Simulation summary

1. single Pt-for-Ti substitution 4.2 Å under the Al-terminated (110) face of γ-phase TiAl, indices of the four-atom cell: r2SCAN+rVV10 on rescaled rev-vdW-DF2 geometries (remark: the same calculation in rev-vdW-DF2 missed its lab check on pure metals; the slab may have a lower magnetic state) substitution energy of Pt for Ti relative to bulk Pt and bulk Ti -0.86 eV
2. CHC* → C2* + H* on Ru(0001) precovered with 3.9 O/nm², 1.02 nm² cell: optB88-vdW//rev-vdW-DF2 (remark: not checked against measurements) reaction energy with each species adsorbed separately 0.80 eV
3. Ta_2/AlN(10-10) (clean surface), lowest form found, unreacted with the surface: HSE06+D3(BJ)//r2SCAN+rVV10 (remark: the same calculation in r2SCAN+rVV10 missed its lab check; rests on an intact structure that is metastable against reacting with the surface) cluster binding energy per atom vs. separated adatoms on the surface (positive = bound) 0.59 eV, energy to remove one atom from the cluster as an isolated adatom 1.19 eV, cohesive energy per atom of the adsorbed cluster, including its bonding to the surface, vs. free atoms (positive = bound) 5.19 eV
4. monoclinic gallium(III) oxide, Ga vacancy defect (v_Ga), charge +2, spin 3/2, on the Ga site with 4 O at a mean 1.84 Å, about C1 symmetry, nucleus: O with 3 Ga at 1.87 to 2.01 Å, 4.83 Å from the atom with the most spin, mean of 2 alike: PBEsol on HSE06 geometries (remark: a lower, rearranged state exists; the state is in doubt; the ground state is unsure) isotropic part of the ¹⁷O hyperfine tensor -8.60 MHz, anisotropic part b of the ¹⁷O hyperfine interaction (A∥ = a_iso + 2b) -21.4 MHz, ¹⁷O quadrupole coupling constant -3.58 MHz, Voronoi spin population of the atom 0.413 electrons